HfNi6Sn [P4/mmm] by r²SCAN => calculated energy gap including spin-orbit interaction 0.00 eV
Ti6CuAl3 [P21/m] by r²SCAN => highest spin moment in any atom-centred sphere 0.74 μ_B
ordered W0.5Mo0.5Te2 [No. 187] by r2SCAN+rVV10 => energy above the hull (EAH) 15 meV/atom, cohesive energy (E_coh) 4.26 eV atom⁻¹, mass per unit volume 8.52 g/cc, formation energy with SOC -0.176 eV atom⁻¹
Rh5Ir6Zn [Immm], 193Ir Mössbauer spectrum by r²SCAN => ⟨δ⟩ relative to Ir metal 0.34 mm/s